crystal, symmetry, system, theory, result
AlZn₃Zr₄, "P4/mmm, No. 123", "neutral interstitial boron atom (Bᵢ), 32-atom supercell", r²SCAN+SOC, N(E) within ~0.4 eV of E_F 0.601 states/eV per atom
MgZn2N2, P-3m1, "(10-11) surface, 12.8 Å film", r²SCAN+D3(BJ), ionisation energy 3.87 eV